First-principles data

RPBE//rev-vdW-DF2 predicts that the reaction CH3C(O)CHC(CH2)O* + O* → CH2C(O)CHC(CH2)O* + OH* on Ru(0001) (remark: not checked against measurements) has a reaction energy (each species adsorbed separately) of 0.20 eV. rev-vdW-DF2 predicts that the surface reaction CH$_3$C(CH)N(ads) + O(ads) → CH$_2$C(CH)N(ads) + OH(ads) on Mo(111) (remark: not checked against measurements) has a reaction energy (each species adsorbed separately) of 0.75 eV.